Q: What does GGA-PBE give for Heusler Ni₂ZrAl?
A: The average volume per atom is 14.4 Å^3/atom.

Q: What does HSEsol give for FrTlLu2Se4 (space group R-3m)?
A: The formation energy from the elements is -1.68 eV per atom.

Task: estimate the r2SCAN+rVV10 result for Ba₅SiO₄Cl₆ (space group C2/c, monoclinic).
Answer: compression modulus 40 GPa

Q: What does r2SCAN+U give for La₂MgFeO₆ (space group C2/m, monoclinic)?
A: The volumetric mass density is 6.30 g cm⁻³ and the signed distance to the hull of all other phases (positive above) is 13 meV/atom.

Task: estimate the r2SCAN meta-GGA result for CaPt2O4 (space group P42/mmc).
Answer: volumetric mass density 8.89 g cm⁻³, signed distance to the hull of all other phases (positive above) 118 meV/atom, energy of cohesion 4.87 eV per atom and D(E_F) 0.65 per eV per atom

Q: What does r2SCANh give for CaHo₂S₄ (space group Pnma, orthorhombic)?
A: The average volume per atom is 23.4 Å^3/atom.

Task: estimate the r2SCAN+rVV10 result for Mg3Zn3As4 (space group P3m1).
Answer: formation energy from the elements -0.51 eV per atom

Task: estimate the r2SCAN meta-GGA result for CaVHO₂ (space group C2/c, monoclinic).
Answer: magnetic moment 0.00 μ_B/atom